{"compound": "gas-phase addition Mo((CH3)3CN)2Cl2 + H2 → MoH((CH3)3CNH)((CH3)3CN)Cl2", "method": "ωB97X-D3(BJ)", "Hirshfeld charge on the Mo in the product [e]": 0.66}
{"compound": "addition reaction Mo((CH3)3CN)2(N(CH3)2)2 + SiH4 → Mo((CH3)3CNH)((CH3)3CN)(N(CH3)2)2(SiH3) in the gas phase", "method": "ωB97X-D3(BJ)", "Hirshfeld charge on the Mo in the product [e]": 0.68}